Simulation summary

At the optB88-vdW level, hexagonal V$_2$N (remark: doubtful: it includes the strain energy of another functional's geometry) shows a ΔH$_f$ of -1.1 eV/atom. In experiments on V2N (P-31m), the formation enthalpy is -264.5 kJ/mol, or -0.9138 eV/atom (298 K).